Simulation summary

In in place of one Ni atom 1.4 Å below the Al-terminated NiAl(100) surface, In relaxes off the site
functional: BEEF-vdW on rescaled rev-vdW-DF2 geometries
remark: the same calculation in rev-vdW-DF2 missed its lab check on pure metals; the clean slab may be magnetic; metastable, as the impurity lies over 1 eV lower away from the site
substitution energy (In taken from gaseous InH3 minus 3/2 H2, Ni returned to ferromagnetic solid Ni): 0.34 eV

Zr_Ru defect 4.6 Å below the Ru(10-10) surface
functional: r2SCAN+rVV10 on rescaled rev-vdW-DF2 geometries
remark: the same calculation in rev-vdW-DF2 missed its lab check on pure metals
substitution energy (Zr taken from solid Zr, Ru returned to solid Ru): -0.43 eV